First-principles data

| compound | space group | case | theory | remark | result |
|---|---|---|---|---|---|
| AgIn3P2Te2 | P-4m2 | - | DFT-PBEsol | - | elastic constant C33 73.82 GPa; elastic constant C44 24.93 GPa; ν (Hill average) 0.337 |
| BaCa2Au2 | Cmc21 | neutral Au vacancy (V_Au) (7-fold site), 30-atom cell, chemical potentials of the pure elements | WC | doubtful: it includes the strain energy of another functional's geometry | defect formation enthalpy ΔHf 1.47 eV |
| AlB2PAs2 | Imm2 | (100) surface, 5.3 Å film | DFT (r2SCAN) | - | vacuum work function 5.49 eV |
| SrGeF6 | Fm-3m | (110) surface, 8.9 Å film | DFT (r2SCAN) | - | electron affinity (EA) 2.57 eV |
| SnGe2 | Imma | (110) face, 8.0-Å-thick slab passivated with hydrogen | r2SCAN+rVV10 | doubtful: it includes the strain energy of another functional's geometry | surface energy γ relative to the bulk crystal and gas-phase H2 0.473 J m⁻² |
| Co3Al | Fm-3m | - | MACE-MPA-0 (machine-learned potential) | - | cell volume per atom 11.5 Å^3/atom |
| RbInPo | Cmcm | (001) face, 13.8 Å slab | TM | - | ionisation energy 3.37 eV |
| TiSn2S2Se4 | Cm | Bi substituting for Se (Bi_Se) (site 1 of 4), 1-in-12 replacement | DFT (LDA) | doubtful: it includes the strain energy of another functional's geometry | substitutional energy 0.36 eV |
| Ga2Si2O7 | P21/c | (010) face, 4.7 Å slab | DFT (r2SCAN) | - | surface formation energy 1.08 J m⁻² |
| Mg2SSe | Pmmn | (100) face, 3.8 Å slab | DFT-PBEsol | - | electron affinity (EA) 3.47 eV |
| Ba2ZnAl | R3m | (11-20) surface, 4.5 Å film | DFT-PBEsol | doubtful | density of states N(E) averaged over approximately EF ± 0.2 eV 1.220 states/eV per atom |
| Sr4Ni4Sn2SiGe5 | Cm | - | DFT (r2SCAN) | - | density of states N(E) averaged over approximately EF ± 0.4 eV 0.456 states/eV per atom; Sr2Ni2SnSi3–Sr2Ni2SnGe3 mixing energy (Cm endmembers as reference) 6.440 meV/atom |
| Zn2ZrGe2 | Cmcm | (110) face, 11.2 Å slab | SG4 | doubtful: it includes the strain energy of another functional's geometry | surface formation energy 1.53 J m⁻² |
| M-GdTaO4 | - | Sc substituting for Gd (Sc_Gd), 1-in-4 replacement | DD-r2SCANH | - | calculated largest energy gap near the Fermi level 6.168 eV; calculated electronic gap between occupied and empty levels 6.168 eV; total spin moment per cell 21 μ_B; largest local spin magnetic moment μ_spin 6.949 μ_B |
| InAlGa3Sb5 | Cm | - | GW (G0W0 from r2SCAN) | - | calculated energy band gap 1.00 eV |
| Sr3TiAl2O9 | P-3m1 | - | DFT (r2SCAN) | - | a 5.419 Å; cell parameter along the c axis 6.647 Å |